compound	space group	case	theory	remark	result
interstitial H in amorphous In-Sn-Zn-O with an In:Sn:Zn atomic ratio of 4:1:1	-	independent structural model 3 with 150 atoms	HISS	a learned potential made the glass; not checked against measurements	charge transition level ε(+1/-1) below the CBM using the lowest-energy site of each charge state (-1 state restricted to the hydride) -1.10 eV; trap depth below EC of the (+1/-1) level, with the energetically preferred site taken for each charge -0.88 eV
amorphous InZnO_x (In/Zn = 5/1)	-	O atom (bonded to 4 In; 3.81 Å from the defect) at interstitial H (charge +1; as a hydroxyl; nearest metals Zn at 2.3 Å, In at 2.4 Å, In at 2.4 Å, In at 2.6 Å and In at 3.7 Å)	HSE06 on r2SCAN geometries	such values missed their lab check; a learned potential made the glass	¹⁷O QCC (C_Q) 1.70 MHz
the reaction H2* + Cl* → HCl* + H* on Al/Sc-terminated Al3Sc(111) precovered with 8.6 Cl per nm²	-	1.16 nm² cell	r2SCAN+rVV10//rev-vdW-DF2	the same calculation in rev-vdW-DF2 missed its lab check on clean surfaces' barriers; it binds differently on the clean surface	change in apparent activation energy relative to the clean surface, both measured from the gas phase 0.64 eV
Ta₄N₃	#139	carbon at an interstitial site (Cᵢ), lowest-energy site, C coordinated by 6 Ta, relative to C in diamond	RPBE on rescaled r2SCAN geometries	not checked against measurements	heat of solution without zero-point correction -0.38 eV
bare wurtzite ZnO(10-10)	-	ligand transfer O* + POCl3 → O-POCl2* + Cl*, which hands Cl to a top Zn atom (originally bonded to 3 O), 1.34 nm² cell	rev-vdW-DF2//r2SCAN+rVV10	not checked against measurements	intrinsic barrier from the adsorbed state 0.20 eV; saddle-point energy relative to the separated reactants -0.67 eV; activation energy of the reverse reaction 2.35 eV
corundum (Al₂O₃)	-	diffusion of interstitial palladium, path: the lowest for long-range travel, charge +2	PBEsol	a change of spin could lower the barrier; the supercell may bias an open shell's anisotropy; not checked against measurements	rate of change of the diffusion barrier with equibiaxial tensile strain in the (001) plane -31 meV/%; minimum strain derivative of the migration barrier over orientations, uniaxial stress along [100] (tensile strain positive) -90 meV/%; largest (most positive) strain coefficient of the migration energy among orientations, under uniaxial tension along [100] 57 meV/%
baddeleyite-type HfO₂	-	strontium–vacancy complex (SrHf–VO), 3-fold Hf-coordinated O site, mean distance 2.08 Å, total magnetic moment 1 μB for q = -1 and 0 μB for q = -2	DD-r2SCAN	such values missed their lab check	lattice relaxation energy in charge state -1, starting from the relaxed structure of charge state -2 1.03 eV; Huang–Rhys factor on the q = -1 potential energy surface, starting from the q = -2 structure 31; ħω_eff, charge state q = -1, along the -1/-2 configuration coordinate 28 meV; lattice relaxation energy in charge state -2, starting from the relaxed structure of charge state -1 0.96 eV; Huang–Rhys factor on the q = -2 potential energy surface, starting from the q = -1 structure 30; ħω_eff, charge state q = -2, along the -1/-2 configuration coordinate 26 meV
gas-phase reaction Ru(C2H5)Cp(CO)2 + SiCl(OSiH3)3 → Ru(C2H5)Cl(CO)2 + Si(OSiH3)3(cyclo[CHCHCHCHCH])	-	second reactant: a molecular model of a chloride; surface modeled: silica	transition-state theory with Eckart tunneling on ωB97M-V//ωB97X-D3(BJ)	not checked against measurements	log₁₀ of the rate coefficient in cm³ molecule⁻¹ s⁻¹ at 100 °C in the high-pressure limit -46.0; log₁₀ of the rate coefficient in cm³ molecule⁻¹ s⁻¹ at 200 °C in the high-pressure limit -40.1; log₁₀ of the rate coefficient in cm³ molecule⁻¹ s⁻¹ at 300 °C in the high-pressure limit -36.1; log₁₀ of the rate coefficient in cm³ molecule⁻¹ s⁻¹ at 400 °C in the high-pressure limit -33.3
amorphous In-Ga-Zn oxide (In:Ga:Zn = 4:1:1)	-	In atom (bonded to 6 O; 3.97 Å from the defect) at interstitial H (charge +1; as a hydroxyl; nearest metals In at 2.6 Å, In at 2.7 Å, In at 2.7 Å, In at 3.0 Å and In at 3.1 Å)	r²SCAN	such values missed their lab check, which had only other elements; a learned potential made the glass	quadrupole coupling constant C_Q of ¹¹⁵In 229 MHz; EFG tensor asymmetry 0.41
monoclinic ZrO₂	-	fluorine–yttrium complex (FO–YZr), charge -1, spin 1/2, on the O site with 3 Zr at a mean 2.09 Å, about C1 symmetry, nucleus: Zr with 7 O at 2.08 to 2.26 Å, 3.24 Å from the atom with the most spin	HSE06	hardly checked against measurements for such a metal; the orbital term is left out, and may be large; the isotropic part lacks core polarization	⁹¹Zr anisotropic hyperfine coupling constant b (A∥ = a + 2b) -6.61 MHz
ordered Mg₀.₇₅Cd₀.₂₅Te	#215	tantalum at an interstitial site (Taᵢ), ordered alloy, chemical potentials referenced to the elemental phases	rev-vdW-DF2 with HSE06 band edges	a lower state may be missing; not checked against measurements	defect formation energy with EF halfway between the VBM and CBM 4.04 eV; preferred defect charge q with the electron chemical potential at mid-gap 2 e
SiH₃SiH₂ adsorbed on the Co/Si-terminated (100) surface of CoSi precovered with 3.2 Me-amd per nm²	-	1.56 nm² cell, Me-amd: N,N'-dimethylacetamidinate	optB88-vdW//rev-vdW-DF2	the same calculation in rev-vdW-DF2 missed its lab check on clean surfaces; the layer has a lower arrangement that the search missed	formation energy w.r.t. SiH₄(g) + H₂(g) -0.30 eV
tetragonal (P42/nmc) Hf0.5Zr0.5O2 with N on 3.12% of the anion sites and F on 3.12% of the anion sites	-	stress-free, one quasi-random Hf16Zr16O60N2F2 cell	PBEsol	the same calculation in r2SCAN+rVV10 missed its lab check; the tetragonal cell is distorted, and is tetragonal only on average	total energy difference with respect to the polar Pca2_1 polymorph 49.4 meV per formula unit
diffusion of the pair of substitutional S and a vacancy on Ru sites along the Σ3 (111)[1-10] symmetric tilt grain boundary in CsCl-type RuAl	-	-	RPBE	not checked against measurements	activation energy for migration along [1-10] 2.20 eV; activation energy for migration along [11-2] 2.20 eV
amorphous InZnO_x (In/Zn = 1/5)	-	Zn atom (bonded to 4 O; 2.36 Å from the defect) at an O vacancy holding two H (charge +2; as one H on metal and a hydroxyl; the missing O was bonded to 2 In and 2 Zn; nearest metals Zn at 1.9 Å, Zn at 1.9 Å, In at 2.6 Å, In at 2.9 Å and Zn at 3.3 Å)	r²SCAN	not checked against measurements; a learned potential made the glass; without the cell's charged background, about 0.2 eV higher per unit of positive charge; with the core hole its sign may differ	ΔEB(Zn 1s, initial state) with respect to the pristine-film Zn average 0.03 eV; initial-state Zn 1s core-level binding energy shift relative to the same atom in the defect-free structure -0.15 eV
OH-terminated α-cristobalite SiO₂(101) with 4.9 single Si-OH groups per nm²	-	band of the bend of OH bonded to Hf and Si (mixed with the Si-O stretch of OH bonded to Si; one mode per cell) at the reacting site before the step O-Hf(OMe)3* → O-HfH(OMe)2* + H2C=O (earlier: Hf(OMe)4 monomer binds at O-H and loses OMe as MeOH), in-plane cell area of 1.6 nm²	PBEsol	such values missed their lab check in r2SCAN+rVV10	harmonic vibrational wavenumber ν̃ 923 cm⁻¹